First-principles data

crystal, case, method, remark, single-layer 2D elastic constant C11 [N/m], single-layer 2D elastic constant C12 [N/m]
a parallel bilayer of H-MoTe2 sliding from AbA BcB to AbA CaC stacking, "at -4% biaxial strain, sites lettered from the bottom, anions in capitals", LDA, not checked against measurements, 135.0, 25.8
monolayer α-In2Se3 (tetrahedral side down) sliding over monolayer α-In2Se3 (tetrahedral side up) from the AcBbA BcCaB to the AcBbA CaAbC configuration, "under a vertical pressure of 1 GPa, sites lettered from the bottom, anions in capitals", LDA, not checked against measurements, 71.7, 30.3
parallel-aligned MoSe2 bilayer undergoing in-plane interlayer translation from AbA BcB to AbA CaC registry, "at +1% biaxial strain, sites lettered from the bottom, anions in capitals", LDA, not checked against measurements, 115.3, 24.7